First-principles data

Formula	Space group	Case	Method	Volume [Å³ per atom]
wurtzite beryllium sulfide	P6_3mc	-	PET-OMat-S (machine-learned potential)	14.5
Fe3Co4Ge	P4/mmm	at 8 GPa	r2SCAN	11.1
tetragonal RbNiSe2	I-4m2	-	r2SCAN	25.5
rhombohedral ordered Cd0.125Hg0.5Zn0.375Se	R3m	-	Stillinger-Weber (force field)	25.9
orthorhombic ordered Mg0.25Zn0.75O	Cmmm	-3.6% strain applied along the [100] axis	r2SCAN	9.5
triclinic MgGa2SeSTe2	P1	-	LDA	26.7
monoclinic NiAg4Sn	C2/m	-	BEEF-vdW	18.2
monoclinic Cu2ZnIn2Se3S2	Cm	-	PBEsol	22.3